Simulation summary

CoPd₂IrGe₈ [C2] | AM05 | density of states within about 0.4 eV of the Fermi level: 0.321 states/eV per atom